Calculated properties

crystal	space group	theory	formation energy [eV per atom]
V$_3$ReB$_4$	Pmm2	DFT (r2SCAN)	-0.78
Y2Cr3O12	R32	r²SCAN+U	-2.38
Co7Ni	P-6m2	DFT (r2SCAN)	0.01
Fe$_2$Co$_3$	R$\bar{3}$m	DFT (r2SCAN)	-0.15
CaB$_2$C$_6$	Fmm2	DFT (r2SCAN)	-0.22
AuTm3N	Cmcm	DFT (r2SCAN)	-1.22
NaCoN	Cmcm	DFT (r2SCAN)	0.04
CsCuAu$_2$S$_2$	C2/m	r²SCAN+rVV10	-0.55